First-principles data

Compound; System; Functional; Remark; Work function [eV]
In2Sb4Se4Te5; substitutional Ge impurity at the Sb site (site 2 of 4) in a sheet, 1 in every 8 substituted; BEEF-vdW; doubtful: the cells may differ in a second way, such as a distortion that only some of them made, so their differences needn't come from the stated change; 5.3